Calculated properties

cubic W<sub>4</sub>CoGaS<sub>8</sub> (F-43m, #216)
functional: MACE-MPA-0 (machine-learned potential)
bulk modulus K: 158 GPa

monoclinic Ca<sub>3</sub>Cd<sub>2</sub>As<sub>4</sub> (C2/m, #12)
functional: PET-OMat-S (machine-learned potential)
G<sub>Hill</sub>: 21.19 GPa
E<sub>VRH</sub>: 54.59 GPa
ν<sub>H</sub>: 0.288
aggregate compressional wave velocity V<sub>P</sub>: 3.844 km/s
aggregate shear-wave velocity V<sub>S</sub>: 2.097 km/s
Debye temperature (elastic): 239.1 K

monoclinic Sr<sub>2</sub>BiSbO<sub>4</sub>BrCl (Pm, #6), under 4 GPa
functional: MGGAC
m<sub>e</sub>*: 0.83 m0

Pb3GeSe4 (I4/mmm)
functional: PBEsol
G<sub>Hill</sub>: 31.72 GPa
E<sub>VRH</sub>: 80.05 GPa
elastic stiffness coefficient c<sub>11</sub>: 145.0 GPa
elastic stiffness coefficient c<sub>12</sub>: 10.75 GPa
elastic stiffness coefficient c<sub>13</sub>: 12.17 GPa
elastic stiffness coefficient c<sub>33</sub>: 143.8 GPa

hexagonal NiAuPd<sub>3</sub>In (P-6m2, #187)
functional: PBEsol
atomic volume: 15.3 Å^3/atom

monoclinic Ti<sub>2</sub>PtSe<sub>6</sub> (C2/m, #12), under 1.5 GPa
functional: r2SCAN-L
density of electronic states g(E) within roughly 0.2 eV on either side of the Fermi level: 0.126 states/eV per atom

HfZr2S3Se3 (Cm), +0.8% biaxial strain in the (001) plane
functional: HSE03
computed band-gap energy: 1.27 eV

tetragonal MnBeSe<sub>2</sub> (I-42d, #122), in the MgBeSe<sub>2</sub> lattice
functional: r2SCAN
average nearest-neighbour interatomic distance: 2.339 Å
average distance from the Mn site to its 4 nearest neighbors: 2.555 Å

orthorhombic TiIrSi (Pnma, #62), +0.5% uniaxial strain parallel to [001]
functional: PET-OMAD-S (machine-learned potential)
strain-induced change in total energy: 0.285 meV/atom
uniaxial tensile stress (negative in compression): 1.312 GPa

triclinic CaHfSiGeO<sub>7</sub> (P1, #1)
functional: MACE-MPA-0+D3(BJ) (machine-learned potential)
atomic volume: 13.0 Å^3/atom

KTlBr2 (R-3m)
functional: r2SCAN
formation energy per atom: -1.57 eV per atom

Fe3Ni (P2/m), +2% uniaxial strain along [100]
functional: r2SCAN
density of electronic states g(E) within roughly 0.2 eV on either side of the Fermi level: 0.618 states/eV per atom
average band velocity magnitude at E<sub>F</sub>: 3.949 10⁵ m/s
spin polarization near the Fermi level: -60.29 %
largest single-site spin moment (m<sub>max</sub>): 2.772 Bohr magnetons

rhombohedral CaZrN<sub>2</sub> (R-3m, #166)
functional: r2SCAN
atomic volume: 13.3 Å^3/atom

trigonal CsRbCu<sub>2</sub>SbP (P-3m1, #164)
functional: PET-OMat-S (machine-learned potential)
elastic stiffness coefficient c<sub>44</sub>: 10.26 GPa
ν<sub>H</sub>: 0.397

trigonal HfPd<sub>2</sub>O<sub>6</sub> (P-31m, #162)
functional: r2SCAN
formation energy per atom: -1.59 eV per atom

tetragonal Co<sub>2</sub>NiSn (P4/mmm, #123), in the Co<sub>2</sub>NiGa lattice
functional: LDA
magnetic moment per atom: 0.37 μB per atom